(101)-oriented anatase-phase TiO2 with HCl adsorbed on its previously bare surface at an areal density of 2.6 nm⁻², 1.16 nm² slab cell by r2SCAN+rVV10 (remark: from a provisional projection) -> mean ICOHP of the intact back bonds to O before the modification (surface Ti bonded to 1 Cl of the added atoms) -4.78 eV, mean ICOHP of the intact back bonds to O after the modification (surface Ti bonded to 1 Cl of the added atoms) -3.99 eV
2H-MoS2 in P63/mmc, C on S's site next to interstitial H, 2H polytype, at the measured lattice, charge -1, C3v symmetry, local vibrational mode: the 4th highest of 5, 2-fold degenerate by r²SCAN -> isotope shift of the harmonic wavenumber (D in place of the defect's H) -45.1 cm-1, harmonic H/D wavenumber ratio (D in place of the defect's H) 1.090, isotope shift of the harmonic wavenumber (¹³C in place of ¹²C at the defect's C) -17.4 cm-1
surface reaction CH2NH2_ads → CHNH2_ads + H_ads on Al3Sc(111), Al/Sc termination by harmonic transition-state theory on r2SCAN+rVV10//rev-vdW-DF2 (remark: the same calculation in rev-vdW-DF2 missed its lab check on barriers) -> log10 of the forward rate constant in s⁻¹ (200 °C) 1.8, log10 of the forward rate constant in s⁻¹ (300 °C) 3.8, log10 of the forward rate constant in s⁻¹ (400 °C) 5.1, log10 of the backward rate constant in s⁻¹ (300 °C, per site at unit coverages) 0.7
amorphous HfO2 between W(110) electrodes with 6.2 more O per nm², model's 3 O atoms bonded to two W and one Hf in the amorphous HfO2 in a stack by PBEsol on r2SCAN geometries (remark: atoms' shifts narrowly missed their lab check; one small model of the interface; the stack has a lower, rebuilt form; the shift's zero is unsure by a few tenths of an eV) -> mean initial-state O 1s binding-energy shift (relative to the mean line 3 to 5.5 Å from the metal in the amorphous HfO2) 0.31 eV, lowest initial-state O 1s binding-energy shift (relative to the mean line 3 to 5.5 Å from the metal in the amorphous HfO2) 0.16 eV, highest initial-state O 1s binding-energy shift (relative to the mean line 3 to 5.5 Å from the metal in the amorphous HfO2) 0.39 eV